## K3LiMgAlSbAs2 [Ibam]
r²SCAN+rVV10 results
theoretical Eg: 1.52 eV

## Ba₃₁Se₃₂ [Amm2, orthorhombic]
r²SCAN+rVV10 results
theoretical Eg: 1.30 eV

## La₈ZnGa₁₆O₃₅ [C2/m, monoclinic]
HSE06 results
theoretical Eg: 1.25 eV

## Zr₂ON₂ [P3̄m1, trigonal]
DD-r²SCANH with spin-orbit coupling results
theoretical Eg: 2.57 eV

## ZnAl₂SiN₄ [Cm, monoclinic]
HSE06 results
theoretical Eg: 5.09 eV

## CuHg₃Br₇ [R3̄, rhombohedral]
HSE06 results
theoretical Eg: 1.81 eV

## BaLa₂Ac₂Au₄ [Immm, orthorhombic]
r²SCAN results
theoretical Eg: 0.00 eV

## Mg₂Pa₂O₇ [Fd3̄m, cubic]
HSE06 results
theoretical Eg: 3.98 eV

## HgSbTeF₇ [P1̄, triclinic]
HSE06 results
theoretical Eg: 1.99 eV

## Cu₃AsTe₄ [I4̄2m, tetragonal]
r²SCAN+rVV10 results
theoretical Eg: 0.00 eV

## Ni₃Al₄O₉ [P1̄, triclinic]
r²SCAN results
theoretical Eg: 2.13 eV

## Na₂Pd₂In [Immm, orthorhombic]
r²SCAN+rVV10 results
theoretical Eg: 0.00 eV

## Li7MgScHf6N12 [C2]
HSE06 results
theoretical Eg: 2.25 eV

## ordered ZnZr₀.₅Ti₁.₅O₅ [Pbcm, orthorhombic]
r²SCAN results
theoretical Eg: 2.91 eV

## BaBe₂As₂ [P3̄m1, trigonal]
HSE06 results
theoretical Eg: 0.58 eV

## K4SnF3 [I-43m]
HSE06 results
theoretical Eg: 2.77 eV